{"compound": "HgGaAlGeAs4", "space_group": "I-4", "method": "r²SCAN", "elastic shear modulus [GPa]": 39, "tensile modulus [GPa]": 97}
{"compound": "FeB2O4", "space_group": "I-42d", "method": "r²SCAN+U", "elastic shear modulus [GPa]": 96, "tensile modulus [GPa]": 245}
{"compound": "Na2BaO", "space_group": "P4/nmm", "method": "r²SCAN", "elastic shear modulus [GPa]": 11, "tensile modulus [GPa]": 26}
{"compound": "SrLa2O4", "space_group": "I-42d", "method": "r²SCAN", "elastic shear modulus [GPa]": 31, "tensile modulus [GPa]": 84}
{"compound": "Li3Ni7TiO11", "space_group": "P1", "method": "r²SCAN", "elastic shear modulus [GPa]": 91, "tensile modulus [GPa]": 233}
{"compound": "ZnGa2P2S", "space_group": "Cmc2_1", "method": "r²SCAN", "elastic shear modulus [GPa]": 48, "tensile modulus [GPa]": 121}
{"compound": "Ga3AlSe4", "space_group": "P3m1", "method": "r²SCAN", "elastic shear modulus [GPa]": 15, "tensile modulus [GPa]": 36}
{"compound": "Rh2Te", "space_group": "Pnma", "method": "PBEsol", "elastic shear modulus [GPa]": 28, "tensile modulus [GPa]": 79}